First-principles data

crystal & case & functional & remark & result \\
\hline
non-crystalline In–Ga–Zn oxide with [In]:[Ga]:[Zn] = 1:4:1 & Ga atom (bonded to 4 O; 3.91 Å from the defect) at an O vacancy holding two H (charge +2; as one H on metal and a hydroxyl; the missing O was bonded to 2 Ga and 1 Zn; nearest metals Ga at 1.9 Å, Ga at 2.2 Å, Zn at 2.6 Å, Ga at 3.0 Å and Ga at 3.6 Å) & r2SCAN meta-GGA & not checked against measurements; a learned potential made the glass; without the cell's charged background, about 0.2 eV higher per unit of positive charge; with the core hole its sign may differ & Ga 1s XPS binding energy shift (initial-state approximation) referenced to the mean of all Ga sites in the defect-free film 0.24 eV; defect-induced initial-state shift in the Ga 1s binding energy of the same atom -0.03 eV \\
amorphous In-Ga oxide (In:Ga = 2:1) & Ga atom (bonded to 5 O; 3.23 Å from the defect) at interstitial H (charge -1; as a hydroxyl; nearest metals In at 2.4 Å, Ga at 2.4 Å, In at 2.6 Å, In at 2.6 Å and In at 3.1 Å) & r2SCAN meta-GGA & not checked against measurements; a learned potential made the glass; metals trap two of the electrons, and in HSE06 such forms are almost never as stable as charge +1; includes a lasting rearrangement of the glass; without the cell's charged background, about 0.2 eV higher per unit of positive charge; with the core hole its sign may differ & Ga 1s XPS binding energy shift (initial-state approximation) referenced to the mean of all Ga sites in the defect-free film 0.36 eV; defect-induced initial-state shift in the Ga 1s binding energy of the same atom 0.08 eV \\
amorphous gallium-zinc oxide (1:1 Ga:Zn) & Ga atom (bonded to 4 O; 2.95 Å from the defect) at interstitial H (charge -1; as a hydroxyl; nearest metals Zn at 2.5 Å, Ga at 2.5 Å, Zn at 2.5 Å, Ga at 2.6 Å and Ga at 3.0 Å) & r2SCAN meta-GGA & not checked against measurements; a learned potential made the glass; metals trap two of the electrons; includes a lasting rearrangement of the glass; without the cell's charged background, about 0.2 eV higher per unit of positive charge; with the core hole its sign may differ & Ga 1s XPS binding energy shift (initial-state approximation) referenced to the mean of all Ga sites in the defect-free film -0.18 eV; defect-induced initial-state shift in the Ga 1s binding energy of the same atom 0.33 eV \\
amorphous gallium-zinc oxide (5:1 Ga:Zn) & Ga atom (bonded to 5 O; 3.85 Å from the defect) at an O vacancy holding one H (charge +1; as H on metal; the missing O was bonded to 2 Ga and 1 Zn; nearest metals Ga at 2.0 Å, Ga at 2.0 Å, Zn at 2.6 Å, Ga at 3.1 Å and Ga at 3.3 Å) & r2SCAN meta-GGA & not checked against measurements; a learned potential made the glass; without the cell's charged background, about 0.2 eV higher per unit of positive charge; with the core hole its sign may differ & Ga 1s XPS binding energy shift (initial-state approximation) referenced to the mean of all Ga sites in the defect-free film 0.25 eV; defect-induced initial-state shift in the Ga 1s binding energy of the same atom 0.10 eV \\
amorphous Ga-Zn oxide (Ga:Zn = 2:1) & Ga atom (with a share of the trapped electrons; neighbours O at 1.85, 1.93 and 2.05 Å; nearest metal Zn at 2.54 Å; 1.77 Å from the defect) at an O vacancy holding one H (charge -1; as H on metal; the missing O was bonded to 2 Ga and 2 Zn; nearest metals Ga at 1.8 Å, Zn at 2.1 Å, Zn at 2.1 Å, Ga at 2.4 Å and Ga at 3.3 Å) & r2SCAN meta-GGA & not checked against measurements; a learned potential made the glass; metals trap two of the electrons; includes a lasting rearrangement of the glass; without the cell's charged background, about 0.2 eV higher per unit of positive charge; with the core hole its sign may differ & Ga 1s XPS binding energy shift (initial-state approximation) referenced to the mean of all Ga sites in the defect-free film -0.17 eV; defect-induced initial-state shift in the Ga 1s binding energy of the same atom -0.19 eV \\
non-crystalline In–Ga–Zn oxide with [In]:[Ga]:[Zn] = 3:2:1 & Ga atom (bonded to 4 O; 3.72 Å from the defect) at an O vacancy holding one H (charge -1; as H on metal; the missing O was bonded to 1 In, 1 Ga and 2 Zn; nearest metals Ga at 1.8 Å, Zn at 2.1 Å, In at 2.4 Å, Zn at 2.7 Å and Ga at 3.2 Å) & r2SCAN meta-GGA & not checked against measurements; a learned potential made the glass; it may ionize in a larger cell; metals trap two of the electrons, and in HSE06 such forms are almost never as stable as charge +1; without the cell's charged background, about 0.2 eV higher per unit of positive charge; with the core hole its sign may differ & Ga 1s XPS binding energy shift (initial-state approximation) referenced to the mean of all Ga sites in the defect-free film 0.32 eV; defect-induced initial-state shift in the Ga 1s binding energy of the same atom 0.05 eV \\
amorphous indium-gallium oxide (1:5 In:Ga) & Ga atom (bonded to 5 O; 2.81 Å from the defect) at interstitial H (charge +1; as a hydroxyl; nearest metals Ga at 2.4 Å, Ga at 2.5 Å, Ga at 2.6 Å, In at 2.8 Å and Ga at 2.8 Å) & r2SCAN meta-GGA & not checked against measurements; a learned potential made the glass; without the cell's charged background, about 0.2 eV higher per unit of positive charge; with the core hole its sign may differ & Ga 1s XPS binding energy shift (initial-state approximation) referenced to the mean of all Ga sites in the defect-free film 0.33 eV; defect-induced initial-state shift in the Ga 1s binding energy of the same atom 0.52 eV \\
amorphous Ga$_{2}$O$_{3}$ & Ga atom (neighbours O at 1.84, 1.85, 1.90 and 1.92 Å; nearest metal Ga at 2.95 Å; 1.72 Å from the defect) at an O vacancy (charge +2; the missing O was bonded to 3 Ga; nearest metals Ga at 1.7 Å, Ga at 2.1 Å, Ga at 2.8 Å, Ga at 3.1 Å and Ga at 3.6 Å) & r2SCAN meta-GGA & not checked against measurements; a learned potential made the glass; includes a lasting rearrangement of the glass; without the cell's charged background, about 0.2 eV higher per unit of positive charge; with the core hole its sign may differ & Ga 1s XPS binding energy shift (initial-state approximation) referenced to the mean of all Ga sites in the defect-free film 1.24 eV; defect-induced initial-state shift in the Ga 1s binding energy of the same atom 0.91 eV \\
amorphous gallium-zinc oxide (1:5 Ga:Zn) & Ga atom (bonded to 4 O; 3.58 Å from the defect) at interstitial H (charge -1; as a hydroxyl; nearest metals Ga at 2.2 Å, Ga at 2.5 Å, Zn at 2.6 Å, Zn at 2.6 Å and Zn at 2.9 Å) & r2SCAN meta-GGA & not checked against measurements; a learned potential made the glass; it may ionize in a larger cell; metals trap two of the electrons, and in HSE06 such forms are almost never as stable as charge +1; without the cell's charged background, about 0.2 eV higher per unit of positive charge; with the core hole its sign may differ & Ga 1s XPS binding energy shift (initial-state approximation) referenced to the mean of all Ga sites in the defect-free film -0.02 eV; defect-induced initial-state shift in the Ga 1s binding energy of the same atom 0.00 eV \\
amorphous indium-gallium oxide (1:1 In:Ga) & Ga atom (bonded to 5 O; 3.48 Å from the defect) at an O vacancy with one H 3.0 Å away (charge +1; as H on metal; the missing O was bonded to 2 In and 2 Ga; the metals nearest to the vacant site are In at 2.2 Å, Ga at 2.4 Å, Ga at 2.4 Å, In at 2.8 Å and Ga at 3.4 Å) & r2SCAN meta-GGA & not checked against measurements; a learned potential made the glass; without the cell's charged background, about 0.2 eV higher per unit of positive charge; with the core hole its sign may differ & Ga 1s XPS binding energy shift (initial-state approximation) referenced to the mean of all Ga sites in the defect-free film -0.11 eV; defect-induced initial-state shift in the Ga 1s binding energy of the same atom -0.12 eV \\
non-crystalline In–Ga–Zn oxide with [In]:[Ga]:[Zn] = 2:3:1 & Ga atom (bonded to 4 O; 3.72 Å from the defect) at interstitial H (charge -1; as a hydroxyl; nearest metals Ga at 2.3 Å, Ga at 2.3 Å, Ga at 2.7 Å, In at 2.8 Å and In at 2.9 Å) & r2SCAN meta-GGA & not checked against measurements; a learned potential made the glass; metals trap two of the electrons, and in HSE06 such forms are almost never as stable as charge +1; without the cell's charged background, about 0.2 eV higher per unit of positive charge; with the core hole its sign may differ & Ga 1s XPS binding energy shift (initial-state approximation) referenced to the mean of all Ga sites in the defect-free film 0.41 eV; defect-induced initial-state shift in the Ga 1s binding energy of the same atom 0.10 eV \\
amorphous In-Ga-Zn oxide (In:Ga:Zn = 1:3:6) & Ga atom (neighbours O at 1.85, 1.89, 1.89 and 1.91 Å; nearest metal Ga at 2.95 Å), defect-free, quenched sample 6 & r2SCAN meta-GGA & not checked against measurements; a learned potential made the glass & Ga 1s XPS binding energy shift (initial-state approximation) referenced to the mean of all Ga sites in the defect-free film 0.40 eV \\
amorphous indium-gallium oxide (1:2 In:Ga) & Ga atom (with a share of the trapped electrons; neighbours O at 1.90, 1.91 and 1.92 Å; nearest metal In at 2.68 Å; 2.62 Å from the defect) at an O vacancy holding one H (charge -1; as H on metal; the missing O was bonded to 3 Ga; nearest metals Ga at 2.0 Å, Ga at 2.0 Å, Ga at 2.6 Å, In at 3.2 Å and Ga at 3.3 Å) & r2SCAN meta-GGA & not checked against measurements; a learned potential made the glass; metals trap two of the electrons, and in HSE06 such forms are almost never as stable as charge +1; without the cell's charged background, about 0.2 eV higher per unit of positive charge; with the core hole its sign may differ & Ga 1s XPS binding energy shift (initial-state approximation) referenced to the mean of all Ga sites in the defect-free film -0.30 eV; defect-induced initial-state shift in the Ga 1s binding energy of the same atom -0.49 eV \\
InGaZnO$_{4}$ (amorphous, quench rate = 270 K/ps) & Ga atom (neighbours O at 1.88, 1.88, 1.92 and 2.05 Å; H at 1.68 Å; nearest metal Zn at 3.12 Å; 1.68 Å from the defect) at an O vacancy with one H 2.3 Å away (charge -1; as H on metal; the missing O was bonded to 2 In and 2 Zn; the metals nearest to the vacant site are Zn at 1.6 Å, In at 1.8 Å, Zn at 1.9 Å, In at 2.3 Å and Ga at 3.4 Å) & r2SCAN meta-GGA & not checked against measurements; a learned potential made the glass; it may ionize in a larger cell; metals trap two of the electrons, and in HSE06 such forms are almost never as stable as charge +1; without the cell's charged background, about 0.2 eV higher per unit of positive charge; with the core hole its sign may differ & Ga 1s XPS binding energy shift (initial-state approximation) referenced to the mean of all Ga sites in the defect-free film -0.07 eV; defect-induced initial-state shift in the Ga 1s binding energy of the same atom -0.34 eV \\
non-crystalline In–Ga–Zn oxide with [In]:[Ga]:[Zn] = 2:1:1 & Ga atom (neighbours O at 1.82, 1.84 and 1.90 Å; H at 1.60 Å; nearest metal Ga at 3.06 Å; 1.6 Å from the defect) at an O vacancy holding one H (charge -1; as H on metal; the missing O was bonded to 2 In and 1 Ga; nearest metals In at 2.0 Å, In at 2.1 Å, Ga at 2.1 Å, Zn at 2.7 Å and Zn at 3.2 Å) & r2SCAN meta-GGA & not checked against measurements; a learned potential made the glass; it may ionize in a larger cell; metals trap two of the electrons, and in HSE06 such forms are almost never as stable as charge +1; without the cell's charged background, about 0.2 eV higher per unit of positive charge; with the core hole its sign may differ & Ga 1s XPS binding energy shift (initial-state approximation) referenced to the mean of all Ga sites in the defect-free film 0.01 eV; defect-induced initial-state shift in the Ga 1s binding energy of the same atom 0.03 eV \\
amorphous gallium-zinc oxide (1:2 Ga:Zn) & Ga atom (bonded to 4 O; 3.72 Å from the defect) at an O vacancy (charge 0; the missing O was bonded to 4 Zn; nearest metals Zn at 1.4 Å, Zn at 1.4 Å, Zn at 1.7 Å, Zn at 3.1 Å and Zn at 3.4 Å) & r2SCAN meta-GGA & not checked against measurements; a learned potential made the glass; with the core hole its sign may differ & Ga 1s XPS binding energy shift (initial-state approximation) referenced to the mean of all Ga sites in the defect-free film -0.12 eV; defect-induced initial-state shift in the Ga 1s binding energy of the same atom -0.08 eV \\